Simulation summary

| Compound | Space group | Case | Method | Remark | Result |
|---|---|---|---|---|---|
| H<sub>5</sub>AsCl<sub>2</sub> | No. 44 | - | vdW-DF2 | doubtful | m<sub>h</sub>* (harmonic average over directions) 3.513 m0 |
| yttrium tungsten oxide Y<sub>6</sub>WO<sub>12</sub> | No. 148 | uniaxial strain ∥ [0001]: +1% | GGA-PBEsol | - | m<sub>h</sub>* (harmonic average over directions) 2.125 m0; E<sub>strain</sub> 0.821 meV atom⁻¹; stress along the uniaxial loading direction (positive for tension) 2.102 GPa |